{"formula": "InGaZnO4 (amorphous, low density, 5.24 g/cm³)", "case": "Ga atom (bonded to 4 O; 3.77 Å from the defect) at an O vacancy with one H 2.1 Å away (charge -1; as H on metal; the missing O was bonded to 2 Ga and 1 Zn; the metals nearest to the vacant site are Ga at 1.4 Å, Ga at 1.4 Å, Zn at 1.9 Å, Ga at 3.8 Å and In at 3.8 Å)", "xc": "LAK on r²SCAN geometries", "remark": "such values missed their lab check; a learned potential made the glass; metals trap two of the electrons, and in HSE06 such forms are almost never as stable as charge +1", "⁷¹Ga quadrupolar coupling constant C_Q [MHz]": -15.3}